Simulation summary

CaBiFeB2O7 [Cmm2]
functional: r²SCAN
bulk modulus B$_{0}$: 146 GPa

Tb$_{2}$SI$_{2}$ [R$\bar{3}$m, No. 166]
functional: rev-vdW-DF2
ρ: 6.79 g cm⁻³
E$_{hull}$ (compound itself excluded from the hull): -55 meV atom⁻¹
D(E$_{F}$): 0.26 per eV per atom

NaInS2 [R-3m]
functional: DD-RSH-CAM with spin-orbit coupling
calculated electronic band gap: 3.49 eV
measured: band gap = 2.3 eV

Nb$_{4}$VN$_{5}$ [P6$_{3}$/mmc, No. 194]
functional: r²SCAN
cell volume per atom: 10.5 Å^3/atom

MgPdBi$_{2}$ [P3m1, No. 156]
functional: r²SCAN+rVV10
ΔE$_{f}$: -0.31 eV per atom

Cs$_{2}$C$_{2}$ [P$\bar{6}$2m, No. 189]
functional: r²SCAN
cell volume per atom: 31.9 Å^3/atom

CoSn2Si2 [Pmmn]
functional: r²SCAN
calculated electronic band gap: 0.00 eV

GeTaO$_{4}$ [Cc, No. 9]
functional: r²SCAN
ΔE$_{f}$: -2.43 eV per atom